Compound  Symmetry  Functional  Result
Rb5CuO2Te  P4/mmm  HSE06  median of the optical transition energies 7.071 eV
orthorhombic Be<sub>8</sub>S<sub>7</sub>O  Imm2, #44  HSE06  median of the optical transition energies 8.888 eV; formation energy referenced to the P42/mnm phases of BeO and BeS 107.8 meV atom⁻¹
monoclinic Sn<sub>4</sub>Hg<sub>2</sub>SeS<sub>2</sub>Te<sub>3</sub>  Pm, #6  PBEsol  median of the optical transition energies 1.800 eV; formation energy referenced to the Pm phases of Sn<sub>4</sub>Hg<sub>2</sub>S<sub>3</sub>Te<sub>3</sub> and Sn<sub>4</sub>Hg<sub>2</sub>Se<sub>3</sub>Te<sub>3</sub> 3.498 meV atom⁻¹
orthorhombic NaMg<sub>2</sub>InSe<sub>4</sub>  Ama2, #40  r²SCAN  median of the optical transition energies 6.127 eV